Computed values

N2 Th2 Zn1 (No. 139)
functional: DFT (r2SCAN)
modulus of rigidity: 31 GPa
tensile modulus: 82 GPa